One Cl atom captured by the Ir monovacancy in IrO2 (iridium dioxide) (P4_2/mnm) was studied in PBEsol on rescaled r2SCAN geometries (remark: not checked against measurements), where its common logarithm of the vacancy content per matrix atom that puts half of the Cl in Cl–vacancy complexes at 100 °C equals -55.1, its common logarithm of the vacancy content per matrix atom that puts half of the Cl in Cl–vacancy complexes at 400 °C equals -30.4 and its common logarithm of the vacancy content per matrix atom that puts half of the Cl in Cl–vacancy complexes at 800 °C equals -19.0.

One Cl atom captured by the N monovacancy in Ti2AlN (P6_3/mmc) was studied in RPBE on rescaled r2SCAN geometries (remark: not checked against measurements), where its common logarithm of the vacancy content per matrix atom that puts half of the Cl in Cl–vacancy complexes at 100 °C equals -29.1, its common logarithm of the vacancy content per matrix atom that puts half of the Cl in Cl–vacancy complexes at 400 °C equals -16.2 and its common logarithm of the vacancy content per matrix atom that puts half of the Cl in Cl–vacancy complexes at 800 °C equals -10.3.